Calculations on tetragonal CaPrSe2 (P4/mmm) (spin-orbit: if heavy) with DFT-r2SCAN yield a resistivity at 300 K of a square wire 8 nm wide in r2SCAN, with any correction for spin-orbit coupling of 38.8 μΩ cm. With DFT-r2SCAN, we obtain for Co3Ni3CuSi14 (R3) (spin-orbit: if heavy) a resistivity at 300 K of a square wire 8 nm wide in r2SCAN, with any correction for spin-orbit coupling of 27.3 μΩ cm. With DFT-r2SCAN, we obtain for AlB2-type VB2 (spin-orbit: if heavy) a resistivity at 300 K of a square wire 8 nm wide in r2SCAN, with any correction for spin-orbit coupling of 13.8 μΩ cm. With DFT-r2SCAN, we obtain for Ti5CS4 (R-3m) (spin-orbit: if heavy) a resistivity at 300 K of a square wire 8 nm wide in r2SCAN, with any correction for spin-orbit coupling of 60.9 μΩ cm. With DFT-r2SCAN, we obtain for orthorhombic Ni3Ge (Pmmn) (spin-orbit: if heavy) a resistivity at 300 K of a square wire 8 nm wide in r2SCAN, with any correction for spin-orbit coupling of 17.0 μΩ cm. Calculations on L12 TiAl3 (Pm-3m) with DFT-r2SCAN yield a resistivity at 300 K of a square wire 8 nm wide in r2SCAN, with any correction for spin-orbit coupling of 22.6 μΩ cm, a Drude lifetime of the electrons at 300 K in r2SCAN, with any correction for spin-orbit coupling of 12.5 fs, a phonon-limited resistivity at 77 K by Ziman's formula in r2SCAN, with any correction for spin-orbit coupling of 0.86 μΩ cm, a plasma energy in r2SCAN, with any correction for spin-orbit coupling of 6.02 eV, a rise of the phonon-limited resistivity with temperature at 300 K in r2SCAN, with any correction for spin-orbit coupling of 0.408 % per K and a ratio of the highest to the lowest resistivity by direction in r2SCAN, with any correction for spin-orbit coupling of 1.00. With DFT-r2SCAN, we obtain for trigonal Y2ZrN3 (P-3m1) (spin-orbit: if heavy) a resistivity at 300 K of a square wire 8 nm wide in r2SCAN, with any correction for spin-orbit coupling of 36.2 μΩ cm. With DFT-r2SCAN, we obtain for NbSiB (Pmmm) a resistivity at 300 K of a square wire 8 nm wide in r2SCAN, with any correction for spin-orbit coupling of 26.5 μΩ cm, a Drude lifetime of the electrons at 300 K in r2SCAN, with any correction for spin-orbit coupling of 22.4 fs, a phonon-limited resistivity at 77 K by Ziman's formula in r2SCAN, with any correction for spin-orbit coupling of 1.17 μΩ cm, a plasma energy in r2SCAN, with any correction for spin-orbit coupling of 3.56 eV, a rise of the phonon-limited resistivity with temperature at 300 K in r2SCAN, with any correction for spin-orbit coupling of 0.448 % per K and a ratio of the highest to the lowest resistivity by direction of 2.51. Calculations on tetragonal Li3MgCu2GaSi (P-4m2) (spin-orbit: if heavy) with DFT-r2SCAN yield a resistivity at 300 K of a square wire 8 nm wide in r2SCAN, with any correction for spin-orbit coupling of 21.1 μΩ cm. With DFT-r2SCAN, we obtain for MgZrH4 (P4/mmm) a resistivity at 300 K of a square wire 8 nm wide in r2SCAN, with any correction for spin-orbit coupling of 30.0 μΩ cm, a Drude lifetime of the electrons at 300 K in r2SCAN, with any correction for spin-orbit coupling of 15.1 fs, a phonon-limited resistivity at 77 K by Ziman's formula in r2SCAN, with any correction for spin-orbit coupling of 3.23 μΩ cm, a plasma energy in r2SCAN, with any correction for spin-orbit coupling of 3.62 eV, a rise of the phonon-limited resistivity with temperature at 300 K in r2SCAN, with any correction for spin-orbit coupling of 0.429 % per K and a ratio of the highest to the lowest resistivity by direction of 1.64. Calculations on rhombohedral CoGa4 (R-3m) with DFT-r2SCAN yield a resistivity at 300 K of a square wire 8 nm wide in r2SCAN, with any correction for spin-orbit coupling of 17.2 μΩ cm, a Drude lifetime of the electrons at 300 K in r2SCAN, with any correction for spin-orbit coupling of 12.0 fs, a phonon-limited resistivity at 77 K by Ziman's formula in r2SCAN, with any correction for spin-orbit coupling of 1.85 μΩ cm, a plasma energy in r2SCAN, with any correction for spin-orbit coupling of 6.07 eV, a rise of the phonon-limited resistivity with temperature at 300 K in r2SCAN, with any correction for spin-orbit coupling of 0.359 % per K and a ratio of the highest to the lowest resistivity by direction of 4.37. Calculations on tetragonal Mg2PdZnGe2 (P-4m2) (spin-orbit: if heavy) with DFT-r2SCAN yield a resistivity at 300 K of a square wire 8 nm wide in r2SCAN, with any correction for spin-orbit coupling of 27.1 μΩ cm.